DFT results

- Nb5Cr (space group Cmmm), under biaxial strain of -2.4% in the (010) plane: SevenNet-l3i5 (machine-learned potential) (remark: without LO-TO splitting) ω_max(Γ) 231 cm-1
- TiRuAl4 (space group Cmmm): SevenNet-l3i5 (machine-learned potential) (remark: without LO-TO splitting) ω_max(Γ) 400 cm-1
- CdZn2S3 (space group P3m1), external pressure of 1.5 GPa: hybrid DFT (HSE06) (remark: without LO-TO splitting) ω_max(Γ) 347 cm-1
- ZnCd3SSe2Te (space group Cm), uniaxial strain ε = +2% along [010]: DFT-PBEsol (remark: without LO-TO splitting) ω_max(Γ) 266 cm-1